crystal, symmetry, system, theory, shear modulus [GPa], Young's modulus [GPa]
Ti4GeB4N, P-6m2, -, r²SCAN, 163, 392
ZnPd3Se4, P-43n, -, r²SCAN, 30, 81
NbO2I, Ama2, -, r2SCAN+rVV10, 30, 73
MgBe3Al4B4, P-43m, no spin, r²SCAN, 116, 269